O-site F dopant in low-density a-InGaZnO4 (5.53 g/cc); HSE (remark: a learned potential made the glass; not checked against measurements; a lower hop is often missed; one hop doesn't show how mobile it is; the sites that gave a value needn't be typical); site-to-site standard deviation of the lowest single-hop migration barrier of F in charge state +1: 0.57 eV
O-vacancy defect in an a-In-Zn-O film composition of In:Zn = 1:1 (atomic); DD-PBE0 (remark: a learned potential made the glass; not checked against measurements; only 8 of 28 sites gave a value; in r2SCAN it would probably ionise first at most sites; a larger cell would probably lower r2SCAN's barrier at most sites); standard deviation across sites of the minimum activation energy for a single vacancy jump, in the 0 charge state: 0.40 eV
H_i defect in amorphous In-Sb oxide, cation ratio In:Sb = 5:1; HSE (remark: a learned potential made the glass; not checked against measurements); std. dev. over sites of the lowest single-hop barrier for the proton to move to another O, charge +1: 0.20 eV
interstitial H in amorphous In-Sn-Zn oxide (In:Sn:Zn = 1:1:1); HSE (remark: a learned potential made the glass; not checked against measurements; in r2SCAN it would probably ionise first at some sites; a larger cell would probably lower r2SCAN's barrier at some sites); SD over sites of the lowest one-hop barrier, H moving among the metal atoms, q = -1: 0.52 eV
O vacancy holding one H in amorphous Sn-Zn oxide (Sn:Zn = 1:2); HSE (remark: a learned potential made the glass; not checked against measurements); standard deviation across sites of the minimum activation energy for a single hop of H from a metal to a hydroxyl, in the +1 charge state: 0.21 eV; SD over sites of the lowest one-hop barrier, H moving among the metal atoms, q = +1: 0.61 eV
O vacancy holding one H in amorphous In-Ta oxide (In:Ta = 5:1); HISS (remark: a learned potential made the glass; not checked against measurements; in r2SCAN it would probably ionise first at some sites); SD over sites of the lowest one-hop barrier, H moving among the metal atoms, q = +1: 0.61 eV; standard deviation across sites of the minimum activation energy for a single hop of H from a metal to a hydroxyl, in the +1 charge state: 0.33 eV
O-vacancy defect in an a-In-Sn-O film composition of In:Sn = 5:1 (atomic); DD-PBE0 (remark: a learned potential made the glass; not checked against measurements; only 5 of 24 sites gave a value; in r2SCAN it would probably ionise first at most sites; a larger cell would probably lower r2SCAN's barrier at most sites); standard deviation across sites of the minimum activation energy for a single vacancy jump, in the 0 charge state: 0.37 eV
H_i defect in amorphous In-Y oxide, cation ratio In:Y = 5:1; HSE06 (relaxed in HSE06) (remark: a learned potential made the glass; not checked against measurements; only 4 of 12 sites gave a value; a larger cell would probably lower r2SCAN's barrier at some sites); standard deviation across sites of the minimum activation energy for a single hop of H from a metal to a hydroxyl, in the -1 charge state: 0.45 eV
O_i defect in amorphous In-Ga-Zn oxide, cation ratio In:Ga:Zn = 1:4:1; HSE06 (relaxed in HSE06) (remark: a learned potential made the glass; not checked against measurements; it may sooner change its charge at most sites; a lower hop is often missed); standard deviation over sites of the lowest single-hop barrier (charge 0, the O-O bond passes to another pair of O): 0.26 eV
F_O defect in a-In-Zn-O (In/Zn = 1/3); HSE06 (relaxed in HSE06) (remark: a learned potential made the glass; not checked against measurements; a lower hop is often missed; one hop doesn't show how mobile it is); site-to-site standard deviation of the lowest single-hop migration barrier of F in charge state +1: 0.49 eV
F_i defect in amorphous In-Ga-Zn oxide, cation ratio In:Ga:Zn = 1:3:2; HISS (remark: a learned potential made the glass; not checked against measurements; a lower hop is often missed; one hop doesn't show how mobile it is); site-to-site standard deviation of the lowest single-hop migration barrier of F in charge state -1: 0.39 eV
H_O (one H on an O site) in amorphous SnO2; HSE06 (relaxed in HSE06) (remark: a learned potential made the glass; not checked against measurements; in r2SCAN it would probably ionise first at some sites); standard deviation across sites of the minimum activation energy for a single hop of H from a metal to a hydroxyl, in the +1 charge state: 0.49 eV; SD over sites of the lowest one-hop barrier, H moving among the metal atoms, q = +1: 0.80 eV
interstitial O in amorphous Ga-Zn oxide (Ga:Zn = 2:1); HSE06 (relaxed in HSE06) (remark: a learned potential made the glass; not checked against measurements; a lower hop is often missed); standard deviation over sites of the lowest single-hop barrier (charge -2, the spare oxide ion moves on): 0.39 eV
O_i defect in amorphous In-Zn oxide, cation ratio In:Zn = 1:2; HISS (remark: a learned potential made the glass; not checked against measurements; it may sooner change its charge at most sites; a lower hop is often missed); standard deviation over sites of the lowest single-hop barrier (charge 0, the O-O bond passes to another pair of O): 0.25 eV
F on O's site in amorphous In-Ga oxide (In:Ga = 1:5); HISS (remark: a learned potential made the glass; not checked against measurements; a lower hop is often missed; one hop doesn't show how mobile it is); site-to-site standard deviation of the lowest single-hop migration barrier of F in charge state +1: 0.69 eV